Calculated properties

With r²SCAN+U, we obtain for KLi3Mn4F12 (Im-3) a largest spin moment within a sphere of 4.26 μB and a best other order less best altermagnet of -6.7 meV per magnetic atom.
With r²SCAN+rVV10, we obtain for Sr3CeTh2P6 (C2/m) a mean Bader basin volume (Sr) of 19.4 Å³, a mean Bader basin volume (Ce) of 20.1 Å³, a mean Bader basin volume (Th) of 22.4 Å³ and a mean Bader basin volume (P) of 33.7 Å³.
With r2SCAN meta-GGA, we obtain for barium dititanate (C2, monoclinic) an electron density of states mass of 1.4 m_e, an effective density of conduction states at 300 K of 4e+19 per cm³, a distance to the next conduction band of 0.13 eV, a hole mass of 3.9 m_e, a hole density of states mass of 5.5 m_e and an effective density of valence states at 300 K of 3.2e+20 per cm³.
With r2SCAN meta-GGA, we obtain for Ga₅Mn (I4/mcm, tetragonal) a net magnetic moment of 0.00 μB/atom.
With r2SCAN meta-GGA, we obtain for AlZn₃Hf₂ (P6₃/mmc, hexagonal) a permittivity at 633 nm (ε1) of 0.17 and a permittivity at 633 nm (ε2) of 18.
With r2SCAN meta-GGA, we obtain for InAg₂PdBa (Imm2, orthorhombic) a plasma frequency of 4.84 eV, a rms Fermi velocity of 6.77 ×10⁵ m/s, a resistivity times mean free path of 15.0 ×10⁻¹⁶ Ω m², a lowest plasma frequency of 4.05 eV, a highest plasma frequency of 5.36 eV and a resistivity times mean free path along best axis of 12.6 ×10⁻¹⁶ Ω m².
Calculations on Bi₃In₂Mg₂ (P1̄, triclinic) with r²SCAN+rVV10 yield an interband ε2 (0.5 eV) of 71, an interband ε2 (0.75 eV) of 52, an interband ε2 (1 eV) of 40, an interband ε2 (1.25 eV) of 30, an interband ε2 (1.5 eV) of 29 and an interband ε2 (2 eV) of 22.
With r2SCAN meta-GGA, we obtain for ZnAuCuMn (F4̄3m, cubic) a calculated band gap with spin-orbit coupling of 0.00 eV.
Calculations on YHBrCl (R3m) with r²SCAN+rVV10 yield a distance to the next valence band of 0.71 eV.
With r²SCAN+rVV10 shifted to the HSE06 gap, we obtain for TbTlP₂Se₆ (P2₁, monoclinic) a refractive index at long wavelengths of 2.77, an electronic permittivity of 7.69, a refractive index at 589 nm of 3.07, a birefringence at long wavelengths of 0.095, a birefringence at 589 nm of 0.097 and an onset of direct absorption at 1 per μm of 2.42 eV.
With r2SCAN meta-GGA, we obtain for B2 nickel monosilicide a states at the Fermi level of 0.21 per eV per atom.
With r2SCAN meta-GGA, we obtain for Mo2RuB2 (Pnnm) an elastic constant (C11) of 511 GPa, an elastic constant (C12) of 193 GPa, an elastic constant (C13) of 232 GPa, an elastic constant (C22) of 566 GPa, an elastic constant (C23) of 224 GPa and an elastic constant (C33) of 493 GPa.
With r2SCAN meta-GGA, we obtain for LaScMg2 (P4/mmm) an absorption of a small sphere in water (400 to 700 nm) of 25 μm²/μm³ and an absorption of a small sphere in water (700 to 1350 nm) of 5.2 μm²/μm³.
Calculations on Sn₂AgPdBa (P4/nmm, tetragonal) with r2SCAN meta-GGA yield a unscreened plasma energy of free electrons of 4.72 eV, a least unscreened plasma energy over polarisations of 3.84 eV, a lowest plasmon of 10.95 eV, a plasmonic quality −ε1/ε2 at 633 nm of 0.75, a sunlight absorbed by an opaque piece of 38 % and a daylight through a 10 nm film of 45 %.
Calculations on Au₃Pt₂Pd₂ (C2/m, monoclinic) with r2SCAN meta-GGA yield a mean Bader basin volume (Pd) of 14.7 Å³, a mean Bader basin volume (Pt) of 16.7 Å³ and a mean Bader basin volume (Au) of 16.6 Å³.
With r2SCAN meta-GGA, we obtain for HfZr7 (Immm) a permittivity at 633 nm (ε1) of -3.8 and a permittivity at 633 nm (ε2) of 26.
Calculations on Li4MgSeO6 (C2) with r2SCAN meta-GGA yield a field gradient Vzz (Mg) of 0.92 ×10²¹ V/m², a field gradient's asymmetry (Mg) of 0.42, a quadrupole coupling size (Mg) of 4.44 MHz, a highest NQR line (Mg) of 1.29 MHz, a field gradient Vzz (Se) of -0.89 ×10²¹ V/m² and a field gradient's asymmetry (Se) of 0.13.
With r2SCAN meta-GGA, we obtain for Li4Hf3S8 (R-3m) a hole mass (in the ab plane) of 0.60 m_e and a hole mass (along c) of 7.0 m_e.
Calculations on GaBiCaB₂O₇ (Cmm2, orthorhombic) with r2SCAN meta-GGA yield a distance to the next valence band of 0.11 eV.
With r²SCAN+rVV10 shifted to the HSE06 gap, we obtain for Bi₂Ca₄S (I4/mmm, tetragonal) a refractive index at long wavelengths of 3.17, an electronic permittivity of 10.0, a refractive index at 589 nm of 3.79, a birefringence at long wavelengths of 0.202, a birefringence at 589 nm of 0.096 and an onset of direct absorption at 1 per μm of 1.35 eV.
With HSE06 hybrid DFT, we obtain for C8H8Br2CdN2S2 (P-1) a calculated least direct gap of 3.83 eV and a calculated band gap with spin-orbit coupling of 3.76 eV.
Calculations on CaBi₆O₂₀P₄ (P1̄, triclinic) with r2SCAN meta-GGA yield an elastic constant (C11) of 157 GPa, an elastic constant (C12) of 24.6 GPa, an elastic constant (C13) of 46.9 GPa, an elastic constant (C22) of 136 GPa, an elastic constant (C23) of 45.6 GPa and an elastic constant (C33) of 104 GPa.
Calculations on MoHfO₄ (I4₁/amd, tetragonal) with HSE06 hybrid DFT yield a calculated band gap of 3.13 eV.
With r²SCAN+U, we obtain for VSc₂CaO₆ (P1, triclinic) an effective density of valence states at 300 K of 4.5e+20 per cm³, a distance to the next valence band of its spin of 1.43 eV and a distance to the valence top of the other spin of 1.46 eV.